r2SCAN with semicore states run on a-InGaZnO (In:Ga:Zn = 2:1:1), O atom (bonded to 2 In, 1 Ga and 1 Zn at 1.82 to 2.44 Å), quenched sample no. 2, free of defects (remark: such values missed their lab check; a learned potential made the glass) finished: quadrupole coupling C_Q of ¹⁷O = 4.82 MHz
LAK on r2SCAN geometries run on amorphous InGaZnO4 (cooled at 270 K/ps), O atom (bonded to 2 In, 1 Ga and 1 Zn; 2.93 Å from the defect) at an O vacancy (charge +2; the missing O was bonded to 1 In, 1 Ga and 2 Zn; nearest metals Ga at 2.2 Å, In at 2.4 Å, Zn at 2.7 Å, Zn at 2.9 Å and Ga at 3.3 Å) (remark: such values missed their lab check; a learned potential made the glass; the sign means little, as η is near 1) finished: quadrupole coupling C_Q of ¹⁷O = 4.05 MHz
LAK on r2SCAN geometries run on amorphous In-Zn oxide (In:Zn = 1:5), O atom (bonded to 4 Zn at 1.94 to 2.01 Å), defect-free, quenched sample 1 (remark: such values missed their lab check; a learned potential made the glass) finished: quadrupole coupling C_Q of ¹⁷O = -1.73 MHz
LAK on r2SCAN geometries run on amorphous In-Ga oxide (In:Ga = 2:1), O atom (bonded to 2 In and 1 Ga; 3.42 Å from the defect) at an O vacancy (charge +2; the missing O was bonded to 3 In and 1 Ga; nearest metals Ga at 2.1 Å, In at 2.2 Å, In at 2.6 Å, In at 2.6 Å and Ga at 3.3 Å) (remark: such values missed their lab check; a learned potential made the glass) finished: quadrupole coupling C_Q of ¹⁷O = 2.76 MHz
r2SCAN with semicore states run on a-InGaZnO (In:Ga:Zn = 4:2:3), O atom (bonded to 3 In and 1 Zn at 2.04 to 2.23 Å), quenched sample no. 6, free of defects (remark: such values missed their lab check; a learned potential made the glass) finished: quadrupole coupling C_Q of ¹⁷O = -1.25 MHz
DFT (r2SCAN) run on a-In-Ga-O (cation ratio In:Ga = 1:5), O atom (bonded to 3 Ga at 1.83 to 1.90 Å), quenched sample no. 2, free of defects (remark: such values missed their lab check; a learned potential made the glass) finished: quadrupole coupling C_Q of ¹⁷O = 5.65 MHz, field-gradient asymmetry η = 0.35
LAK on r2SCAN geometries run on a-InGaZnO (In:Ga:Zn = 1:1:4), O atom (bonded to 1 In, 1 Ga and 1 Zn at 1.80 to 2.10 Å), quenched sample no. 3, free of defects (remark: such values missed their lab check; a learned potential made the glass) finished: quadrupole coupling C_Q of ¹⁷O = 4.95 MHz
DFT (r2SCAN) run on a-InGaZnO (In:Ga:Zn = 1:3:2), O atom (bonded to 1 In and 2 Ga; 3.89 Å from the defect) at an O vacancy holding one H (charge -1; as H on metal; the missing O was bonded to 1 In, 1 Ga and 1 Zn; nearest metals Zn at 1.8 Å, In at 2.3 Å, Ga at 2.8 Å, Zn at 3.2 Å and Ga at 3.5 Å) (remark: such values missed their lab check; a learned potential made the glass; metals trap two of the electrons, and in HSE06 such forms are almost never as stable as charge +1; includes a lasting rearrangement of the glass) finished: quadrupole coupling C_Q of ¹⁷O = 5.75 MHz, field-gradient asymmetry η = 0.34